DFT results

Task: estimate the r²SCAN result for rhombohedral FGdO.
Answer: magnetic moment per atom 0.00 Bohr magnetons per atom

Q: What does r²SCAN+rVV10 give for Ba2ClCuO2 (space group R-3m)?
A: The magnetic moment per atom is 0.00 Bohr magnetons per atom.

Q: What does r²SCAN give for alpha-AgAlO2?
A: The magnetic moment per atom is 0.00 Bohr magnetons per atom.

Q: What does GGA-PBE give for In2KLa5N2 (space group Pmma)?
A: The magnetic moment per atom is 0.00 Bohr magnetons per atom.

Q: What does r²SCAN+rVV10 give for PdTe3 (space group R-3m)?
A: The magnetic moment per atom is 0.00 Bohr magnetons per atom.

Task: estimate the r²SCAN result for InRh2Si (space group Pmmn).
Answer: magnetic moment per atom 0.00 Bohr magnetons per atom

Task: estimate the GGA-PBEsol result for AlGaO5Si (space group P-1).
Answer: magnetic moment per atom 0.00 Bohr magnetons per atom

Q: What does DFT-LDA give for In2Pt2Sn (space group P6_3/mmc)?
A: The magnetic moment per atom is 0.00 Bohr magnetons per atom.

Q: What does r²SCAN give for AuCuSnZr (space group P6_3mc)?
A: The magnetic moment per atom is 0.00 Bohr magnetons per atom.

Q: What does GGA-PBE give for AlB2-type B2Zr?
A: The magnetic moment per atom is 0.00 Bohr magnetons per atom.

Q: What does r²SCAN give for Er2Ga3Rh2Zn (space group Cm) (remark: 4f moments left out)?
A: The magnetic moment per atom is 0.00 Bohr magnetons per atom.

Task: estimate the GGA-PBEsol result for alpha-PbO2-type H2Mg.
Answer: magnetic moment per atom 0.00 Bohr magnetons per atom

Task: estimate the r²SCAN result for GdBC (space group P-6m2).
Answer: magnetic moment per atom 0.00 Bohr magnetons per atom

Q: What does r²SCAN give for tetragonal AsCuMn?
A: The magnetic moment per atom is 0.00 Bohr magnetons per atom.

Task: estimate the r²SCAN+rVV10 result for PtSc3TeI2 (space group R3m).
Answer: magnetic moment per atom 0.00 Bohr magnetons per atom

Task: estimate the r²SCAN result for Nb3Ni12Ti (space group Pmm2).
Answer: magnetic moment per atom 0.00 Bohr magnetons per atom